Calculated properties

formula & space group & system & functional & remark & smallest-magnitude principal value of the ²⁹Si hyperfine tensor [MHz] & middle principal silicon-29 HFC value by magnitude [MHz] & largest-magnitude principal value of the ²⁹Si hyperfine tensor [MHz] \\
\hline
alpha-quartz SiO2 & P3221 & Tc-for-Si substitution, charge +1, spin 1, about C2 symmetry, nucleus: Si with 4 O at 1.59 to 1.67 Å, 3.21 Å from the atom with the most spin, mean of 2 alike & HSE06 hybrid DFT & the isotropic part lacks core polarization & -6.23 & -6.57 & -9.54 \\